Calculated properties

r2SCAN molecular dynamics run on initially bare TiN(100), then modified (N replaced by 2 O: 8.4 per nm²), recoil ejection of TiO from the surface, kick along the outward normal to the group TiO as a whole with ligands that it shared with its neighbours, which has 3 Ti-O and 1 O-Ti bonds to the surface and whose Ti lies 0.61 Å below the highest atom, 0.71 nm² cell at 0 K, one trajectory after a recoil of 13.89 eV finished: sum of the sphere-projected local magnetic moments on the TiO at 8.35 fs = 0.00 μB, sum of the sphere-projected local magnetic moments on the TiO at 17.56 fs = 0.72 μB, sum of the sphere-projected local magnetic moments on the TiO at 27.3 fs = 0.84 μB, sum of the sphere-projected local magnetic moments on the TiO at 37.92 fs = 0.90 μB, sum of the sphere-projected local magnetic moments on the TiO at 52.74 fs = 1.10 μB, sum of the sphere-projected local magnetic moments on the TiO at 68.64 fs = 1.24 μB